Computed values

With HSE03, we obtain for the (010) face of Ca8InMg2 in Imm2, #44 (8.8 Å thin film) a vacuum work function of 2.9 eV. Calculations on the (10-10) face of Al6Sc2Zr in P6/mmm, #191 (19.9 Å thin film) with DFT-PBEsol yield a vacuum work function of 4.3 eV. Calculations on a Cr-on-vanadium substitution (Cr(V)) in a sheet of PdTe4V (1 out of 6) with DFT-PBEsol (remark: doubtful) yield a vacuum work function of 4.5 eV. With r2SCAN+SOC, we obtain for the (110) face of ordered Sr1.5Ca0.5Zn in P4/mmm, #123 (10.9 Å thin film) a vacuum work function of 2.7 eV. With r2SCAN+D3(BJ), we obtain for the (110) surface of Zr4AuIn3 in P4/mmm (8.8 Å film) a vacuum work function of 3.9 eV. Calculations on the (010) face of Li3O4Os in C2/m, #12 (4.3 Å thin film) with r2SCAN+D3(BJ) (remark: not the ground state) yield a vacuum work function of 4.5 eV. With DFT-PBEsol, we obtain for the (100) surface of CaFeC in P4/nmm (12.0 Å film) a vacuum work function of 3.4 eV. Calculations on the (11-20) face of C2InZnZr4 in P-6m2, #187 (5.0 Å thin film) with DFT-HSE06 yield a vacuum work function of 3.2 eV. With DFT-PBEsol, we obtain for the (100) face of CuRhSe4 in P2/m, #10 (14.4 Å thin film) a vacuum work function of 5.7 eV. With DFT-r2SCAN, we obtain for the (0001) face of AlSiTa in P3212, #153 (11.2 Å thin film) a vacuum work function of 4.0 eV. Calculations on the (11-20) face of AlS2Sn in R-3m, #166 (8.6 Å thin film) with DFT-PBEsol yield a vacuum work function of 5.2 eV. Calculations on the (11-20) face of BiKPb in P63mc, #186 (9.3 Å thin film) with DFT-r2SCAN yield a vacuum work function of 2.2 eV. Calculations on the (110) face of NbSiTa in Fmmm, #69 (6.6 Å thin film) with DFT-PBEsol yield a vacuum work function of 4.1 eV. Calculations on the (100) surface of MgIn2Ga2 in P4/mbm (3.6 Å film) with BEEF-vdW yield a vacuum work function of 3.9 eV. Calculations on the (11-20) surface of Ta2WMoC4 in P3m1 (7.4 Å film) with r2SCAN+SOC yield a vacuum work function of 4.3 eV. Calculations on the (110) face of Cu4PtRh in P4/mmm, #123 (3.8 Å thin film) with TM yield a vacuum work function of 5.1 eV. Calculations on the (11-20) face of ordered BaPd3Ga0.5Al0.5 in R-3, #148 (10.0 Å thin film) with HISS yield a vacuum work function of 3.5 eV. With HISS, we obtain for the (110) face of InRhRuTi in F-43m, #216 (6.6 Å thin film) a vacuum work function of 4.2 eV. With DFT-PBEsol, we obtain for the (100) surface of BaWFeP2 in I-4m2 (3.8 Å film) a vacuum work function of 4.2 eV. Calculations on the (010) face of MgNi5 in Cmmm, #65 (10.7 Å thin film) with r2SCAN+rVV10 yield a vacuum work function of 4.7 eV. With rev-vdW-DF2, we obtain for the (11-20) face of BaPdZn2 in R3m, #160 (6.6 Å thin film) a vacuum work function of 3.1 eV. With DFT-r2SCAN, we obtain for the (10-10) face of CoTi5 in P63/mmc, #194 (9.4 Å thin film) a vacuum work function of 3.8 eV. With DFT-HSE06, we obtain for the (110) face of AgPdSr2 in P4/mmm, #123 (10.6 Å thin film) a vacuum work function of 2.5 eV. Calculations on the (110) face of Ga4NiTi5 in P4/mmm, #123 (3.9 Å thin film) with DFT-r2SCAN yield a vacuum work function of 3.9 eV. Calculations on the (110) face of ordered Ta0.5Nb0.5W in Fm-3m, #225 (6.8 Å thin film) with MS1 yield a vacuum work function of 4.7 eV. With r2SCAN+SOC, we obtain for the (101) surface of YCu4Zn2 in I4/mmm (3.9 Å film) a vacuum work function of 4.5 eV. With DFT-HSE06, we obtain for a (100) film of MnNSiY (roughly 7 angstroms thick, using the ordered phase's crystallographic axes, outermost manganese atoms replaced by nickel) (remark: doubtful) a vacuum work function of 3.4 eV. Calculations on the (10-11) face of CuNi in R-3m, #166 (4.3 Å thin film) with DFT-PBEsol yield a vacuum work function of 4.9 eV. Calculations on the (100) face of Ag2Au4Pd5 in P-1, #2 (4.8 Å thin film) with HSEsol yield a vacuum work function of 5.2 eV. With DFT-PBEsol, we obtain for the (110) surface of La2AsSb in P4/mmm (18.9 Å film) a vacuum work function of 4.0 eV. With HSE03, we obtain for the (10-11) surface of Mo3N2 in R-3c (4.2 Å film) a vacuum work function of 3.8 eV. Calculations on the (10-10) face of AuPt2Sn6 in P-31m, #162 (5.8 Å thin film) with DFT-r2SCAN yield a vacuum work function of 4.3 eV.